Computed values

crystal, symmetry, case, theory, net spin moment [μB per atom]
MnCo2Fe3, P-3m1, -, rSCAN, 2.52
LaCoSb2, P4/nmm, "(100) surface, 10.9 Å film", DFT-PBEsol, 0.08
tetragonal Fe₈Pt(100) slab, I4/mmm, thickness t = 8.6 Å, DFT-r2SCAN, 2.58
rhombohedral Fe₂Co₃Ni₂(11-20) slab, R3m, thickness t = 6.2 Å, DFT-PBEsol, 1.72
Heusler ErPd₂In, -, -, BEEF-vdW, 0.66
MnAuAg, I4mm, "(100) surface, 8.3 Å film", DFT-r2SCAN, 1.49
MoInO4, P21/c, "(001) surface, 3.6 Å film", DFT-HSE06, 0.17
monoclinic KOsOBr₄, C2/m, -, r2SCAN+D3(BJ), 0.14